DFT results

formula, symmetry, theory, elastic constant C44 [GPa], Poisson's ratio (Hill average), longitudinal speed of sound in a polycrystal [km/s], transverse speed of sound in a polycrystal [km/s], elastic Debye temperature [K]
trigonal CdHgSSe, P3m1, DFT (PBEsol), 13.05, 0.375, 3.388, 1.515, 170.2